{"compound": "Sc5Ru4Ga", "space_group": "P4/mmm", "system": "neutral Ru vacancy (site 2 of 2), 40-atom cell", "method": "r2SCAN+rVV10", "density of states N(E) averaged over approximately EF ± 0.4 eV [states/eV per atom]": 0.602}
{"compound": "TiHf₅NbC₇", "space_group": "Cm, #8", "system": "N_C (site 2 of 7), 1 in 21", "method": "PBEsol", "density of states N(E) averaged over approximately EF ± 0.4 eV [states/eV per atom]": 0.209}
{"compound": "antiperovskite La3InO", "space_group": "Pm-3m", "system": "neutral La vacancy, 40-atom cell", "method": "vdW-DF2", "density of states N(E) averaged over approximately EF ± 0.4 eV [states/eV per atom]": 0.752}
{"compound": "hcp Al", "space_group": "P6₃/mmc, #194", "method": "LDA", "density of states N(E) averaged over approximately EF ± 0.4 eV [states/eV per atom]": 0.406}
{"compound": "Rh₁₅IrPt₂₀", "space_group": "Cm, #8", "method": "HSE06", "density of states N(E) averaged over approximately EF ± 0.4 eV [states/eV per atom]": 1.139}
{"compound": "Mg₃TiRh₄", "space_group": "P4/mmm, #123", "system": "Cu_Rh, 1 in 16", "method": "LDA", "density of states N(E) averaged over approximately EF ± 0.4 eV [states/eV per atom]": 0.358}
{"compound": "Si5C", "space_group": "Cmc21", "method": "vdW-DF-cx", "density of states N(E) averaged over approximately EF ± 0.4 eV [states/eV per atom]": 0.090}
{"compound": "TaRuCoZn", "space_group": "F4̄3m, #216", "method": "HSE06", "density of states N(E) averaged over approximately EF ± 0.4 eV [states/eV per atom]": 0.076}
{"compound": "Cu₃SiTe₄", "space_group": "I4̄2m, #121", "system": "neutral V_Te, 32-atom cell", "method": "PBEsol+D3(BJ)", "density of states N(E) averaged over approximately EF ± 0.4 eV [states/eV per atom]": 0.404}
{"compound": "CaZrIr₄Si₄", "space_group": "P4/mmm, #123", "system": "Bi_Si (site 2 of 2), 1 in 16", "method": "r2SCAN+SOC", "density of states N(E) averaged over approximately EF ± 0.4 eV [states/eV per atom]": 0.289}
{"compound": "ErCo₂Si₂", "space_group": "I4/mmm, #139", "system": "Al_Si, 25% Al", "method": "MS0", "remark": "doubtful: the cells may be in different spin or electronic states, so their differences needn't come from the stated change", "density of states N(E) averaged over approximately EF ± 0.4 eV [states/eV per atom]": 0.555, "DOS spin polarization near EF [%]": -34.00, "cell spin magnetic moment [μB]": 5.952, "maximum local spin moment [μB]": 2.885}
{"compound": "Mg₈Pd₂Sn₃", "space_group": "Cmmm, #65", "method": "HSE12", "density of states N(E) averaged over approximately EF ± 0.4 eV [states/eV per atom]": 0.249}
{"compound": "SrCu₂O₃", "space_group": "Cmmm, #65", "system": "C_O (6-fold site), 8.33% C", "method": "OFR2", "density of states N(E) averaged over approximately EF ± 0.4 eV [states/eV per atom]": 0.424}
{"compound": "Sc8P3Te3S", "space_group": "R-3m", "system": "neutral S interstitial, 30-atom cell", "method": "MS2", "density of states N(E) averaged over approximately EF ± 0.4 eV [states/eV per atom]": 0.452}
{"compound": "Hf₁₀In₃Sb₃", "space_group": "P6̄2m, #189", "system": "neutral Cᵢ, 32-atom cell", "method": "PBEsol", "density of states N(E) averaged over approximately EF ± 0.4 eV [states/eV per atom]": 0.599}
{"compound": "Nb₂Mo₃Se₁₀", "system": "two-dimensional (2D) nanosheet", "method": "r2SCAN", "density of states N(E) averaged over approximately EF ± 0.4 eV [states/eV per atom]": 0.336}
{"compound": "V7PbAl4C4", "space_group": "Cm", "system": "far pair", "method": "LDA", "density of states N(E) averaged over approximately EF ± 0.4 eV [states/eV per atom]": 0.625}
{"compound": "Sr₂TiPd₃As₄", "space_group": "P4̄m2, #115", "system": "Ba_Sr, 25% Ba", "method": "optB86b-vdW", "density of states N(E) averaged over approximately EF ± 0.4 eV [states/eV per atom]": 0.514}
{"compound": "CaRuZn", "space_group": "C2/m, #12", "method": "r2SCAN+SOC", "density of states N(E) averaged over approximately EF ± 0.4 eV [states/eV per atom]": 0.577}
{"compound": "L12 Fe₃Ga", "system": "Ca_Ga, 1 in 8", "method": "r2SCAN", "density of states N(E) averaged over approximately EF ± 0.4 eV [states/eV per atom]": 0.484, "DOS spin polarization near EF [%]": -45.55, "cell spin magnetic moment [μB]": 58.39, "maximum local spin moment [μB]": 2.587}
{"compound": "TiNbCo5Al", "space_group": "P4/mmm", "system": "neutral Ti vacancy, 32-atom cell", "method": "PBEsol", "density of states N(E) averaged over approximately EF ± 0.4 eV [states/eV per atom]": 0.822, "DOS spin polarization near EF [%]": -32.82, "cell spin magnetic moment [μB]": 6.051, "maximum local spin moment [μB]": 0.877}
{"compound": "HfPt₆Ga", "space_group": "P4/mmm, #123", "system": "neutral V_Hf, 32-atom cell", "method": "r2SCAN", "density of states N(E) averaged over approximately EF ± 0.4 eV [states/eV per atom]": 0.586}
{"compound": "BaZn₃Al₄", "space_group": "P4/mmm, #123", "method": "HSE06", "density of states N(E) averaged over approximately EF ± 0.4 eV [states/eV per atom]": 0.295}
{"compound": "Pt₅NiAl₉", "space_group": "P3m1, #156", "system": "neutral V_Al (site 4 of 9), 45-atom cell", "method": "optB86b-vdW", "remark": "doubtful", "density of states N(E) averaged over approximately EF ± 0.4 eV [states/eV per atom]": 0.249}
{"compound": "NbW₃Se₇Te", "space_group": "P3m1, #156", "system": "neutral V_Se (site 3 of 7), 48-atom cell", "method": "mBEEF", "density of states N(E) averaged over approximately EF ± 0.4 eV [states/eV per atom]": 0.327}
{"compound": "Ag₁₀In₃SnSb₂", "space_group": "Pm, #6", "system": "neutral V_In (next to 10 Ag and 2 Sb), 32-atom cell", "method": "r2SCAN", "density of states N(E) averaged over approximately EF ± 0.4 eV [states/eV per atom]": 0.311}
{"compound": "TaZn₂Al₅", "space_group": "C2/m, #12", "system": "Ni_Zn, 25% Ni", "method": "r2SCAN+SOC", "density of states N(E) averaged over approximately EF ± 0.4 eV [states/eV per atom]": 0.332}
{"compound": "La₂Au₄ZnGa₃", "space_group": "C222, #21", "method": "PBEsol", "density of states N(E) averaged over approximately EF ± 0.4 eV [states/eV per atom]": 0.565}
{"compound": "Ag₂CuAl₉", "space_group": "P3̄, #147", "system": "neutral Cu_Ag, 36-atom cell", "method": "r2SCAN", "density of states N(E) averaged over approximately EF ± 0.4 eV [states/eV per atom]": 0.350}
{"compound": "Cu₅SbAs₂Se₈", "space_group": "P1, #1", "system": "middle pair", "method": "LDA", "density of states N(E) averaged over approximately EF ± 0.4 eV [states/eV per atom]": 0.448}
{"compound": "Ca2Ag5Zn2", "space_group": "P4/mmm", "system": "Au substituting for Zn, 1 in 8", "method": "LDA", "density of states N(E) averaged over approximately EF ± 0.4 eV [states/eV per atom]": 0.389}
{"compound": "Ba₃RuCu₂O₉", "space_group": "P3̄m1, #164", "system": "neutral Hᵢ, 30-atom cell", "method": "r2SCAN", "remark": "doubtful", "density of states N(E) averaged over approximately EF ± 0.4 eV [states/eV per atom]": 0.343, "DOS spin polarization near EF [%]": 59.44, "cell spin magnetic moment [μB]": 4.639, "maximum local spin moment [μB]": 1.188}